DFT results

[DFT-r2SCAN] R3m phase of InGaZnO₄ with thallium impurities occupying 6.25% of the zinc lattice sites (7.7×10²⁰ per cm³), crystal with Ga and Zn in separate layers, periodic array of neutral dopants, at the undoped r2SCAN lattice, no spin-orbit coupling (remark: the same calculation in HSE06 missed its lab check): rigid-band optical mass m*_opt along c of the undoped crystal at matched electron density = 0.395 m₀, optical effective mass for E ⊥ c (pure host, rigid bands, equal electron count) = 0.389 m₀
[TASK] near-interface V_Ga at Al₂O₃/Ga-terminated GaAs(001), 3.2 Å into the GaAs from interface 1, the upper cation-terminated (001) face of GaAs against Al2O3, at a site bonded to 4 As (remark: one site in one model; a metastable level in HSE06; includes a wider rearrangement of the stack; not converged with the cell's size; the same calculation in HSE06 missed its lab check): 0/-1 trap level above the GaAs valence band edge = 0.61 eV, -1/-2 trap level above the GaAs valence band edge = 0.80 eV
[transition-state theory on HSE06-D3(BJ)//r2SCAN+rVV10] dimerized Si₀.₅Ge₀.₅(100)-2×1 with one H adsorbed at each end of every dimer, reaction Si-H* + Si2Cl6 → Si-Si(SiCl3)Cl2* + HCl (ligand exchange on a hydrogen-ended surface; SiCl3 = trichlorosilyl), 1.22 nm² cell (remark: not checked against measurements; one random arrangement of the alloy): log10[k(300 °C)/s⁻¹], starting from the adsorbed state = -2.5, log10[k(400 °C)/s⁻¹], starting from the adsorbed state = -0.1
[r2SCAN+rVV10] free-standing rutile (P42/mnm) TiO₂(110) slab with 6 cation layers, 2×1 cell, bare, doped with 2 Sm for Ti and 1 O vacancy per 38 Å² cell, dopants in the middle layers (remark: not checked against measurements): solution energy (taking up bixbyite Sm2O3 and giving off rutile TiO2) = 0.769 eV per Sm, absolute change in vacuum-level offset upon doping = 0.45 eV
[DD-RSH-CAM] rhombohedral TiBaO₃, As at the O position: distance between As and its nearest neighbor O in the +7 charge state = 1.68 Å, displacement of As from the lattice site in charge state +7 = 1.13 Å
[r2SCAN+rVV10] 6-atom platinum cluster supported on β-Si₃N₄(101̄0) bearing 4.5 NH₂ and 4.5 NH per square nanometre, lowest heaped or upright form (remark: an atom lies within the surface): shortest Pt-Pt distance in the cluster = 2.48 Å, shortest bond length to surface N = 2.09 Å, cluster charge by Bader (QTAIM) partitioning = -0.68 e, cluster-projected net spin moment, Hirshfeld scheme = 0.0 μ_B, adhesion energy of the cluster to the support, without cluster relaxation energy (positive = attractive) = 7.65 eV
[DFT-HSE06] cubic Dy₂O₃, Fe at the Dy position, on the 8a site with 6 O neighbours at a mean 2.28 Å (remark: this method missed its lab check on levels): zero-phonon transition energy for hole capture by the q = -1 defect = 3.43 eV, E_rel (h⁺ capture at q = -1) = 1.18 eV, ⟨ħω⟩ (h⁺ capture, initial q = -1) = 56 meV, HR factor S, lower limit (h⁺ capture, charge state -1) = 21.0, classical hole capture barrier from the configuration coordinate diagram (initial charge -1) = 1.07 eV, free-to-bound emission peak (radiative hole capture, initial q = -1) = 2.25 eV
[r2SCAN+rVV10] antipolar o-Hf₀.₂₅Zr₀.₇₅O₂ (Pbca) with 3.12% Sr cation substitution compensated by 1.56% vacancies on the O sublattice, stress-free, one quasi-random Zr24Hf7SrO63 cell (remark: not checked against measurements): pseudocubic short-axis length = 5.028 Å, intermediate pseudocubic lattice parameter = 5.102 Å, longest edge of the pseudocubic cell = 5.264 Å